Simulation summary

anisotropic Eliashberg theory in r2SCAN predicts that Pr2Ni2Cd (space group P4/mbm, #127) has an anisotropic Eliashberg T_c (r2SCAN) of 0.6 K.